## Mg2SeS (R3m, No. 160)
the RPA on formation and cohesion (on r2SCAN's orbitals) results
cohesive energy in the random-phase approximation: 3.56 eV atom⁻¹
E_f (RPA): -1.60 eV atom⁻¹

## B1 barium selenide
r2SCAN+rVV10 results
compression modulus: 41 GPa
lab value: bulk modulus = 41.5 GPa

## CdZn4Se5 (I-4m2)
r2SCAN+rVV10 results
heat of formation: -0.80 eV atom⁻¹

## orthorhombic lanthanum chromium oxide
hybrid DFT (HSE06) results
computed min. direct gap: 4.44 eV
lab value: optical gap = 3.4 eV (orthorhombic, optical measurement)

## Sr2BeN2 (I4/mmm, No. 139)
DFT (r2SCAN) results
compression modulus: 77 GPa

## (112)-oriented MnCuGa surface (Imma, No. 74)
DFT (r2SCAN) results
surface energy γ: 1.43 J/m²

## pilsenite (Bi4Te3)
optB88-vdW results
total magnetic moment per atom: 0.00 μ_B/atom

## MnFeAl (P4/nmm, No. 129)
DFT (r2SCAN) results
shear modulus G: 58 GPa
modulus of elasticity: 147 GPa